{"formula": "Sr3Cl2F4", "sg": "P4/nmm", "xc": "r2SCAN+rVV10", "net magnetic moment μ [μ_B/atom]": 0.0}
{"formula": "ScVFe2", "sg": "Fm-3m", "case": "(311) facet", "xc": "r2SCAN", "electron work function [eV]": 3.5}